- first transition state in the aqueous cleavage of the Si-C bond of Si(OH)3-CH2Cl (a cluster model of a low-k film, as made or after a plasma) by HF, 3 further explicit waters, etchant at 1 mol/L, associative path; at this point: Si-F forms and 2 H transfers: B3LYP-D4/C-PCM d(Si–C) for the bond to the leaving group 1.903 Å, absolute value of the imaginary frequency 454 cm⁻¹, forming Si–F bond distance 1.936 Å, bond angle between the attacking and departing groups 82 deg
- the transition state of the gas-phase reaction Si(CH3)2(N(CH3)2)2 + SiH3OH → Si(CH3)2(OSiH3)(N(CH3)2) + HN(CH3)2, singlet path; second reactant: a molecular model of a lone silanol, in its smallest model; surface modeled: silica: ωB97X-D3(BJ) bond-breaking Si···N distance 1.90 Å, MBO of the breaking Si–N bond 0.74, bond-breaking H···O distance 1.52 Å, MBO of the breaking H–O bond 0.20, forming Si–O bond length 2.38 Å, Mayer bond order of the forming Si-O bond 0.28
- gaseous CF3OO, name: trifluoromethylperoxyl radical: ωB97X-D3(BJ) bond distance d(C–F) 1.320 Å, bond distance d(C–O) 1.421 Å, O–O distance 1.310 Å
- Si(110), with one H on each top Si atom, GeH4 adsorbed, 1.25 nm² cell: r2SCAN+rVV10 closest Ge···H contact, Ge of the molecule to H of the surface 3.09 Å